[r²SCAN+D3(BJ)] monoclinic Na₃LiN₁₂ [No. 12] (remark: doubtful: it includes the strain energy of another functional's geometry): ΔH_mix relative to LiN₃ (C2/m) and NaN₃ (C2/m) = 9.465 meV/atom